r²SCAN gives Fe at the Σ3 (111)[1-10] symmetric tilt grain boundary in fcc Cu (one solute atom per 0.66 nm²) (remark: this method missed its lab check) a segregation energy from a substitutional site in bulk Cu (negative if bound) (most stable site) of 0.00 eV.